DFT results

| compound | symmetry | experimental value | theory | result |
|---|---|---|---|---|
| MgVO3 | Cmcm | - | DFT (PBE) | formation energy -2.55 eV per atom |
| PbF4 | I4/mmm | cohesive energy = 3.02 eV per atom (heats of formation) | AFQMC on cohesion (with the RPA's size correction) | AFQMC cohesive energy 3.38 eV per atom; fraction of the cohesive energy due to electron correlation 45 % |
| Ca2FeTaO6 | Fm-3m | - | r2SCAN+U | mean atomic volume 12.1 Å3/atom |
| YFe3Co2 | Imm2 | - | r2SCAN meta-GGA | volumetric mass density 7.33 g/cc; E_compound − E_competing phases 134 meV atom⁻¹; crystal binding energy relative to isolated atoms 4.62 eV per atom; DOS(EF) 0.49 per eV per atom |
| Sr2TiO4 | Pnma | - | r2SCANh | net magnetization 0.00 μB per atom |
| SmFeN2 | P4/mmm | - | r2SCAN linear response | magnon bandwidth from linear-response theory 172 meV; θCW (linear response) -536 K; magnon velocity vm calculated by the linear-response method 60.2 km s⁻¹ |
| Mn3Cr2O8 | P-1 | - | r2SCAN meta-GGA | formation energy -2.10 eV per atom |
| W2Os | I4/mcm | W2Os (D8_b (FeCr type), P42/mnm): band gap = 0 eV (a metal, no gap) | DFT (PBE) | calculated electronic band gap 0.00 eV |
| Ra3BiO3Br3 | R3m | - | r2SCAN+rVV10 | net magnetization 0.00 μB per atom |
| Lu3InB | Pm-3m | - | r2SCAN meta-GGA | volumetric mass density 9.25 g/cc; E_compound − E_competing phases 73 meV atom⁻¹; crystal binding energy relative to isolated atoms 4.72 eV per atom; DOS(EF) 0.80 per eV per atom |
| FeCo2P2 | C2/m | - | DFT (PBE) | volumetric mass density 6.62 g/cc; E_compound − E_competing phases 314 meV atom⁻¹; crystal binding energy relative to isolated atoms 4.67 eV per atom; DOS(EF) 0.94 per eV per atom |
| LiOH·H2O | Pm | LiOH(H2O) (C2/m): formation enthalpy = -188.77 kcal/mol, or -1.3643 eV/atom (single crystal, 298 K) | r2SCAN+D4 | formation energy -1.36 eV per atom |